crystal	symmetry	system	method	remark	result
Ag₂HgSiTe₄	I4̄2m, No. 121	-	SevenNet-l3i5 (machine-learned potential)	-	bulk modulus 36 GPa
S₅SeSn₂Zr	P3m1, No. 156	-	PET-OMat-S+D3(BJ) (machine-learned potential)	-	elastic constant C44 10.33 GPa; Poisson's ratio (Hill average) 0.257
wurtzite gallium antimonide	P6₃mc, No. 186	-	vdW-DF-C09	-	volume 29.3 Å³ per atom
ordered MnCd₀.₅Hg₀.₅S₁.₅Se₀.₅	Pm, No. 6	-	SCAN0	not the ground state	largest spin moment on one atom 4.553 μB
Pd5Ge	C2/m	on the lattice of Cu5Ge	DFT (PBEsol)	-	lowest optical phonon at the zone centre (negative if imaginary) 130.7 cm⁻¹
AgSrTe₃Y	Cmcm, No. 63	-	DFT (PBEsol)	-	lowest optical phonon at the zone centre (negative if imaginary) 31.77 cm⁻¹
BaLaO₆RuSr	R3, No. 146	-	DFT (PBEsol)	not the ground state; without LO-TO splitting	top optical phonon 719 cm⁻¹
Au₃Te₄V	P4̄3m, No. 215	on the lattice of Ag3VTe4	HISS	-	calculated band gap 1.16 eV
Al₂AuNb	P4/mmm, No. 123	-2% biaxial strain in the (100) plane	DFT (r2SCAN)	without LO-TO splitting	top optical phonon 353 cm⁻¹
CaAu2In	P4/mmm	-	DFT (PBEsol)	-	elastic constant C13 65.56 GPa; elastic constant C33 100.2 GPa; elastic constant C44 27.98 GPa; Drude plasma energy (mean over directions) 7.191 eV; Drude plasma energy (in the basal plane) 6.624 eV; Drude plasma energy (along c) 8.208 eV
BMgN₂Na	I4̄m2, No. 119	-2.25% uniaxial strain along [001]	DFT (r2SCAN)	-	calculated smallest direct gap 3.142 eV
Rh₄Ti	I4/mmm, No. 139	on the lattice of CrRh4	DFT-LDA	-	density of states within about 0.2 eV of the Fermi level 1.106 states/eV per atom
Hf₃InTi₂	Cmmm, No. 65	at 1.5 GPa	r²SCAN+D3(BJ)	-	density of states within about 0.2 eV of the Fermi level 1.102 states/eV per atom
Zn4Te3O	P-43m	-	OFR2	-	volume 22.9 Å³ per atom
ordered K₀.₅Na₀.₅C	Pmmn, No. 59	-	DFT (PBEsol)	-	calculated band gap 3.85 eV
Co₃Ni₂Ru	P3m1, No. 156	-	rMS-RPBEl	-	volume 11.3 Å³ per atom
Ti3Cu4Sn2	P-62m	-	DFT (PBEsol)	-	bulk modulus 132 GPa
LaO₆Ra₂Sb	R3̄, No. 148	+1.5% uniaxial strain along [11-20], other dimensions held	DD-r²SCANH	-	calculated smallest direct gap 6.638 eV
Cu₂HfS₃	P2₁/m, No. 11	-	optPBE-vdW	doubtful: the result may owe much to the strain of another method's geometry	calculated band gap 0.47 eV
AuBa₂	P3̄m1, No. 164	+4.5% shear strain between [11-20] and [0001]	vdW-DF2	-	lowest optical phonon at the zone centre (negative if imaginary) 56.64 cm⁻¹
Li2Pd3Zn	P4/mmm	-	DFT (PBEsol)	-	elastic constant C33 149.3 GPa; elastic constant C44 59.67 GPa; Poisson's ratio (Hill average) 0.301; longitudinal speed of sound in a polycrystal 4.470 km/s; transverse speed of sound in a polycrystal 2.385 km/s; elastic Debye temperature 337.1 K
InPd₆V	P4/mmm, No. 123	-	DFT (r2SCAN)	-	density 10.96 g/cm³; mean distance to the nearest neighbour 2.734 Å; lattice constant a 3.926 Å; lattice constant c 7.906 Å; mean distance from the V site to its 12 nearest neighbours 2.739 Å
Ca2Zn3O5	R3m	-	MACE-MPA-0 (machine-learned potential)	without LO-TO splitting	top optical phonon 544 cm⁻¹
FeAu3	I4/mmm	-	EAM (force field)	-	lowest optical phonon at the zone centre (negative if imaginary) 89.12 cm⁻¹